Calculated properties

NbNi2In in Fm-3m by GGA-PBEsol → enthalpy of formation -0.2 eV per atom
W7Ir in C2/m by r²SCAN → enthalpy of formation 0.1 eV per atom
Mg2NiAg3 in R-3m by PET-OMat-S (machine-learned potential) → enthalpy of formation 0.0 eV per atom
AgP2 in P21/c by r²SCAN → enthalpy of formation -0.1 eV per atom [experiment: formation enthalpy = -0.15 eV/atom (298.15 K)]